Formula	Space group	measured	Theory	Result
sodium mercury tantalum fluoride NaHg$_2$TaF$_8$	P2/m, No. 10	-	HSE06	high-frequency dielectric constant ε$_∞$ 2.13; lowest Γ-point optical vibrational wavenumber 15 1/cm; top of the phonon spectrum at Γ with the LO–TO correction applied 698 1/cm
molybdic oxide	Cc, No. 9	MoO3 (Pnma): electronic permittivity 5.7	r²SCAN	high-frequency dielectric constant ε$_∞$ 5.26; lowest Γ-point optical vibrational wavenumber 66 1/cm; top of the phonon spectrum at Γ with the LO–TO correction applied 1025 1/cm; average frequency of the IR-active modes 107 1/cm
lithium tetrachlorogallate	I-4, No. 82	-	r²SCAN	high-frequency dielectric constant ε$_∞$ 2.63
lithium neodymium titanium oxide LiNdTi$_2$O$_6$	Pmc2$_1$, No. 26	-	PBEsol	high-frequency dielectric constant ε$_∞$ 5.70; lowest Γ-point optical vibrational wavenumber 122 1/cm; top of the phonon spectrum at Γ with the LO–TO correction applied 855 1/cm; average frequency of the IR-active modes 218 1/cm